First-principles data

## HfNiRhCu (No. 47)
r2SCAN results
reflectance (450 nm): 62 %
reflectance (550 nm): 63 %
reflectance (633 nm): 62 %
reflectance (650 nm): 62 %